First-principles data

## In5GaSe6, 2D slab, +2.4% biaxial strain in its plane
TPSS results
ionization potential: 5.9 eV